* Ga2In4P3Sb3 [Cm], under biaxial strain of +0.8% in the (001) plane: LAK strain energy 1.113 meV per atom, average in-plane stress (tensile positive) 0.762 GPa
* Zr2MgO5 [Cmcm], under biaxial strain of -0.75% in the (001) plane: MACE-MPA-0 (machine-learned potential) strain energy 1.404 meV per atom, average in-plane stress (tensile positive) -2.166 GPa